DFT results

Crystal & System & Functional & Remark & 0/-1 CTL referenced to the VBM of amorphous In$_2$O$_3$ [eV] \\
\hline
extra H atom at an interstitial site near the amorphous HfO$_2$/amorphous In$_2$O$_3$ interface & amorphous In$_2$O$_3$ layer, 3.2 Å away from interface 1, bonded to 1 oxygen when the charge is +1 and to 1 indium when it is -1 & DFT-r2SCAN & one site in one model; a metastable level in HSE06; includes a wider rearrangement of the stack; not converged with the cell's size; the same calculation in HSE06 missed its lab check & 0.06 \\